First-principles data

Calculations on Li2Ti3NbN6 (C2/m, #12) (gap: HSE06, wavelength: 193, period: 100, width: 30, height: 150) with r2SCAN, with independent particles yield a n_film(193 nm) of 2.33 and an Im(ñ) of the film at 193 nm of 2.05.
Calculations on TbPdAs (Pnma) (gap: HSE06, wavelength: 193, period: 100, width: 30, height: 150) with r2SCAN, with independent particles yield a n_film(193 nm) of 2.09 and an Im(ñ) of the film at 193 nm of 1.93.
Calculations on Nd3AsSe2 (Immm) (gap: HSE06, wavelength: 193, period: 40, width: 12, height: 150) with r2SCAN+rVV10, with independent particles yield a n_film(193 nm) of 2.08 and an Im(ñ) of the film at 193 nm of 2.02.
Calculations on Sr2V3O9 (Cc, #9) (gap: HSE06, wavelength: 193, period: 100, width: 30, height: 200) with r2SCAN+U with the gap of HSE06, with independent particles yield a n_film(193 nm) of 2.29 and an Im(ñ) of the film at 193 nm of 1.10.
With r2SCAN+rVV10 with the gap of G0W0@r2SCAN, with independent particles, we obtain for Si2BAs (I-42d) (gap: G0W0, wavelength: 193, period: 100, width: 30, height: 150) a n_film(193 nm) of 2.12 and an Im(ñ) of the film at 193 nm of 3.30.
With r2SCAN+rVV10, with independent particles, we obtain for chalcopyrite ZnSiSb2 (gap: own, wavelength: 193, period: 100, width: 30, height: 150) a n_film(193 nm) of 1.00 and an Im(ñ) of the film at 193 nm of 2.39.
Calculations on SrNi2P4 (Fddd, #70) (gap: HSE06, wavelength: 193, period: 100, width: 30, height: 300) with r2SCAN, with independent particles yield a n_film(193 nm) of 1.97 and an Im(ñ) of the film at 193 nm of 1.82.
Calculations on Rh2As (Pnma, #62) (gap: HSE06, wavelength: 193, period: 100, width: 30, height: 150) with PBEsol, with independent particles yield a n_film(193 nm) of 2.15 and an Im(ñ) of the film at 193 nm of 2.01.
With r2SCAN+rVV10, with independent particles, we obtain for chalcopyrite zinc germanium diphosphide (I-42d, #122) (gap: own, wavelength: 193, period: 100, width: 30, height: 150) a n_film(193 nm) of 1.63 and an Im(ñ) of the film at 193 nm of 2.73.
Calculations on Co2FeGa (Fm-3m, #225) (gap: HSE06, wavelength: 193, period: 100, width: 30, height: 150) with r2SCAN, with independent particles yield a n_film(193 nm) of 1.71 and an Im(ñ) of the film at 193 nm of 1.54.
Calculations on Ni6Si2B (P-62m, #189) (gap: HSE06, wavelength: 193, period: 100, width: 30, height: 150) with PBEsol, with independent particles yield a n_film(193 nm) of 2.07 and an Im(ñ) of the film at 193 nm of 2.27.
With r2SCAN with the gap of G0W0@r2SCAN, with independent particles, we obtain for Mg3MoN4 (Pmn21, #31) (gap: G0W0, wavelength: 193, period: 100, width: 30, height: 150) a n_film(193 nm) of 2.57 and an Im(ñ) of the film at 193 nm of 0.93.
With r2SCAN, with independent particles, we obtain for A15 V3Ge (Pm-3n) (gap: HSE06, wavelength: 193, period: 100, width: 30, height: 150) a n_film(193 nm) of 1.81 and an Im(ñ) of the film at 193 nm of 2.14.
Calculations on BaCu2S2 (Pnma, #62) (gap: HSE06, wavelength: 193, period: 100, width: 30, height: 100) with r2SCAN with the gap of HSE06, with independent particles yield a n_film(193 nm) of 2.22 and an Im(ñ) of the film at 193 nm of 1.19.
With r2SCAN, with independent particles, we obtain for VNiSi (Pnma, #62) (gap: HSE06, wavelength: 193, period: 100, width: 30, height: 150) a n_film(193 nm) of 1.89 and an Im(ñ) of the film at 193 nm of 1.92.
With PBEsol, with independent particles, we obtain for ScRu3Al2 (Cmmm, #65) (gap: HSE06, wavelength: 193, period: 100, width: 30, height: 150) a n_film(193 nm) of 1.66 and an Im(ñ) of the film at 193 nm of 2.18.
Calculations on Li3Hf2V3O10 (P-1, #2) (gap: HSE06, wavelength: 193, period: 100, width: 30, height: 150) with r2SCAN+U with the gap of HSE06, with independent particles yield a n_film(193 nm) of 2.30 and an Im(ñ) of the film at 193 nm of 0.30.
Calculations on barium chromate(V) (R-3m, #166) (gap: own, wavelength: 193, period: 100, width: 30, height: 150) with r2SCAN, with independent particles yield a n_film(193 nm) of 2.24 and an Im(ñ) of the film at 193 nm of 0.88.
Calculations on Cu3ZnV4O14 (P1) (gap: HSE06, wavelength: 193, period: 100, width: 30, height: 210) with r2SCAN+U with the gap of HSE06, with independent particles yield a n_film(193 nm) of 2.28 and an Im(ñ) of the film at 193 nm of 1.07.
Calculations on CuAsO4 (Cmcm, #63) (gap: HSE06, wavelength: 193, period: 100, width: 30, height: 150) with r2SCAN, with independent particles yield a n_film(193 nm) of 1.80 and an Im(ñ) of the film at 193 nm of 0.57.
Calculations on La3TiO (Pm-3m, #221) (gap: HSE06, wavelength: 193, period: 100, width: 30, height: 150) with PBEsol, with independent particles yield a n_film(193 nm) of 1.08 and an Im(ñ) of the film at 193 nm of 1.29.
Calculations on Bi2OF4 (C2/c) (gap: own, wavelength: 193, period: 100, width: 30, height: 150) with r2SCAN+rVV10, with independent particles yield a n_film(193 nm) of 2.52 and an Im(ñ) of the film at 193 nm of 1.10.
Calculations on Ga4Te (I4/m, #87) (gap: HSE06, wavelength: 193, period: 100, width: 30, height: 300) with r2SCAN+rVV10, with independent particles yield a n_film(193 nm) of 0.37 and an Im(ñ) of the film at 193 nm of 2.20.
Calculations on wolframite-type scandium orthoniobate (P2/c, #13) (gap: G0W0, wavelength: 193, period: 100, width: 30, height: 150) with r2SCAN with the gap of G0W0@r2SCAN, with independent particles yield a n_film(193 nm) of 3.11 and an Im(ñ) of the film at 193 nm of 1.01.